DFT results

- SnGeSb4Te8 (C2/m), nanosheet, 2 layers: DFT-r2SCAN electron effective mass m* 0.09 m0